Computed values

Within HISS, a Ge dangling bond (backed by two Si and one Ge) with N in place of the Ge near the interface of SiO2 on relaxed Si0.25Ge0.75(001) (0.9 Å into the Si0.25Ge0.75 from interface 1) (remark: one site in one model; shallow levels aren't counted) is found to have a thermodynamically stable charge state for E_F at the Si0.25Ge0.75 valence band maximum of 0.00 e and a q (E_F at Si0.25Ge0.75 CBM) of -2 e.